Computed values

* orthorhombic LaRhGe (Pmmn): r2SCAN+rVV10 volume 22 Å³/atom
* ZrO2: monoclinic ZrO2 with 1 C, 1 N and 1 H added, and 1 O removed, structure 9867f0: our DFT code (PBEsol) energy from the start -2.43 eV
* triclinic Tl2AlTeI3 (P-1): r2SCAN+rVV10 net moment 0.0 μB/atom
* monoclinic Ba3PN (P21/c): r2SCAN+rVV10 energy above competing phases -16 meV/atom
* AcN (Fm-3m): r2SCAN net moment 0.0 μB/atom
* threefold-coordinated oxygen vacancy in HfO2 at Δμ(O) = −1.5 eV: our DFT code (r2SCAN, Freysoldt) relaxation energy of the first electron 1.11 eV, correlation energy U 0.561 eV, binding energy 0.000 eV
* tetragonal calcium amide (I41/amd): an optimally tuned hybrid (PBE-based) theoretical excess of the least direct gap over the band gap, by the optimally tuned hybrid 0.17 eV, tuned share of exact exchange at short range 37.0 %, spread of the Wannier function that it's tuned on 1.37 Å²
* rhombohedral CuIrO2 (R-3m): r2SCAN theoretical band gap 1.3 eV
* monoclinic AcPt2Si2 (C2/m): r2SCAN net moment 0.0 μB/atom
* delta-dinickel silicide, hydrogen at an interstitial site: r2SCAN binding energy of one added H atom -0.97 eV, volume that one added H atom takes up 2.5 Å³, change of the cell's net moment with one H atom added 0.00 μB
* tetragonal ordered CrTe0.5Se0.5 (P4/mmm): r2SCAN density 6.01 g/cm³, energy above competing phases 92 meV/atom, cohesive energy 3.41 eV/atom, states at Fermi level 0.38 per eV per atom
* tetragonal Cs3ZnH5 (I4/mcm): r2SCAN theoretical band gap 3.1 eV
* rock-salt zirconium nitride, (100)-oriented surface: PBE work function 2.3 eV; vs measured: ZrN (Fm-3m): work function = 3.9 eV
* 10 µm thick 2H-C with a doping concentration of 5×10¹⁵ cm⁻³: Golden-rule ionisation rates on PBE orbitals with energies corrected to HSE06 holes' ionisation threshold 7.91 eV
* hexagonal Ba3ScTe2Se3 (P63/mcm): r2SCAN+rVV10 density 5.61 g/cm³, energy above competing phases 6 meV/atom, cohesive energy 4.74 eV/atom, states at Fermi level 0.16 per eV per atom
* LiPaO3 (Cmcm): r2SCAN+rVV10 net moment 0.0 μB/atom
* monoclinic Tb2Cu7Ga3 (P2/m): r2SCAN (remark: 4f moments left out) net moment 0.0 μB/atom
* rock-salt calcium sulfide: r2SCAN, from the elastic constants longitudinal sound speed of a polycrystal 6.78 km/s, shear sound speed of a polycrystal 4.09 km/s, Debye temperature from the elastic constants 470 K
* triclinic Li3TcO5 (P-1): r2SCAN+rVV10 density 3.38 g/cm³, cohesive energy 4.77 eV/atom
* SnSe, doped with 10^18.44 cm⁻³ Tl, grown at 250 °C with anion share 1: VASP (PBEsol with hybrid band edges) log10 of the holes per cm³ 18.44
* tetragonal CaRuSi (P4/nmm): r2SCAN density 4.69 g/cm³, energy above competing phases -66 meV/atom, cohesive energy 5.07 eV/atom, states at Fermi level 0.32 per eV per atom
* Be4B6O12Te (I-43m): r2SCAN density 3.59 g/cm³, cohesive energy 6.39 eV/atom
* NiAs-type NbS (P63/mmc): PBE density 6.63 g/cm³, energy above competing phases 55 meV/atom, cohesive energy 5.98 eV/atom, states at Fermi level 0.73 per eV per atom
* Ga31In5N36 containing mercury as an impurity: VASP (PBE+U) luminescence energy 1.65 eV, radiative electron capture coefficient 0.455 10⁻¹³ cm³/s
* rhombohedral TbScCl6 (R-3), (01-12)-oriented surface: r2SCAN+rVV10 adsorption energy of whole H2O in the try's functional -1.42 eV
* La2Os (I4/mmm): PBE net moment 0.0 μB/atom
* Ru: the Ru(0001) surface with 1 Cu, 1 O and 1 H added, structure d7cd70: r2SCAN energy from the start -0.69 eV
* cubic NbTcSb (F-43m): PBE density 8.51 g/cm³, energy above competing phases 208 meV/atom, cohesive energy 5.57 eV/atom, states at Fermi level 1.24 per eV per atom
* Cd-doped CuInSe2 (10^18.6 cm⁻³) grown at 550 °C with an anion share of 1 and a Cu share of 1: VASP (PBEsol) log10 of the holes per cm³ 20.83, log10 of the compensating charge per cm³ 19.38, supersaturation -0.490 eV
* monoclinic iodosyl sulfate (C2/c): r2SCAN+rVV10 depth of the self-trapped hole's level 1.56 eV, hole self-trapping energy 0.56 eV
* HF + HCOOH (T = 250 °C, p = 10000 Pa): B3LYP-D3(BJ) saddle energies with OrbMol vibrations in Eyring rates (remark: the pressure is the additive's, beside 1,000 Pa of HF) helper's share of the nitride's rate 0.98, log10 of the nitride's etch rate in nm/min -1.11, log10 of the selectivity for nitride 4.51
* tetragonal UPoO (P4/nmm): r2SCAN density 10.38 g/cm³, energy above competing phases -35 meV/atom, cohesive energy 5.75 eV/atom, states at Fermi level 0.21 per eV per atom